Q: What does DD-PBE0 on HSE06 geometries give for Cu on La's site in hexagonal La2O3 (space group P-3m1) (charge +1, spin 1/2, about C1 symmetry, nucleus: La with 7 O at 2.26 to 2.80 Å, 2.75 Å from the atom with the most spin) (remark: a lower, rearranged state exists; the isotropic part lacks core polarization)?
A: The isotropic part of the ¹³⁹La hyperfine tensor is -13.1 MHz and the anisotropic ¹³⁹La hyperfine coupling constant b (A∥ = a + 2b) is -1.48 MHz.